| crystal | system | theory | remark | energy difference ΔE with respect to the AbA BaB stacking order [meV per unit cell] | interlayer spacing d (between the facing atomic planes) [angstrom] | ω_shear (rigid layers) [1/cm] | rigid-layer breathing mode frequency [1/cm] |
|---|---|---|---|---|---|---|---|
| bilayer of H-WSeTe (Se-W-Te from the bottom) on H-WSeTe (Te-W-Se from the bottom) in AbA CbC stacking | stacking notation starts at the bottom, capitals mark anions | DFT (LDA) | not checked against measurements | 22.68 | 3.052 | 12.6 | 21.7 |